Computed values

With r²SCAN, we obtain for a (111)-oriented γ′-Co3Ta surface (Co3Ta-terminated, with Co3Ta beneath) a tensile surface stress averaged over directions of 2.3 N/m.
With r²SCAN, we obtain for the (101) surface of CaPtSi (space group Pnma) (ending in 2 Ca over Pt) a tensile surface stress averaged over directions of 1.1 N/m.
Calculations on a (001)-oriented In2RhGd surface (space group #63) (In-terminated, with GdRh beneath) with r²SCAN yield a tensile surface stress averaged over directions of 2.0 N/m.
With r²SCAN, we obtain for a (10-10)-oriented C40 chromium disilicide surface (terminated by a half-occupied layer of Cr, with 2 Si beneath) a tensile surface stress averaged over directions of 3.3 N/m.
Calculations on a (010)-oriented NbTi5O12 surface (space group #12) (terminated by 3 O, with Ti5NbO6 beneath) with r²SCAN yield a tensile surface stress averaged over directions of 2.0 N/m.
Calculations on a (10-10)-oriented NiMoP8 surface (space group #163) (MoP4-terminated, with 2 P beneath) with r²SCAN yield a tensile surface stress averaged over directions of 0.8 N/m.
With r2SCAN+rVV10, we obtain for a (110)-oriented La5Si2Bi2 surface (space group #64) (terminated by a half-occupied layer of La, with La and Si beneath) a tensile surface stress averaged over directions of 1.4 N/m.
With r²SCAN, we obtain for the (211) surface of ThB4 (space group P4/mbm) (ending in B over B and ThB4) a tensile surface stress averaged over directions of 2.0 N/m.
Calculations on a (10-12)-oriented TiZr2C3 surface (space group #164) (TiZr2C3-terminated, with TiZr2C3 beneath) with r²SCAN yield a tensile surface stress averaged over directions of 3.2 N/m.
Calculations on a (31-1)-oriented TiZrCa2N4 surface (space group #10) (TiZrCa2N4-terminated, with TiZrCa2N4 beneath) with r²SCAN yield a tensile surface stress averaged over directions of 0.1 N/m.
With r²SCAN, we obtain for a (101)-oriented Co4ScBaP4 surface (space group #123) (P-terminated, with P and Co beneath) a tensile surface stress averaged over directions of 0.7 N/m.
With r²SCAN, we obtain for the (101) surface of HfS2 (space group P21/m) (ending in S over S and Hf) a tensile surface stress averaged over directions of 1.3 N/m.
Calculations on a (10-1)-oriented PaCs2F7 surface (space group #15) (F-terminated, with Cs beneath) with r²SCAN yield a tensile surface stress averaged over directions of 0.2 N/m.
Calculations on a (10-11)-oriented RhLa3O6 surface (space group #148) (terminated by a half-occupied layer of Rh, with 2 O beneath) with r²SCAN yield a tensile surface stress averaged over directions of -0.5 N/m.
Calculations on a (001)-oriented CrBa5N5 surface (space group #12) (Ba-terminated, with N beneath) with r2SCAN+rVV10 yield a tensile surface stress averaged over directions of 0.0 N/m.
With r²SCAN, we obtain for a (110)-oriented Ti2ON surface (space group #123) (Ti2ON-terminated, with Ti2ON beneath) a tensile surface stress averaged over directions of 5.2 N/m.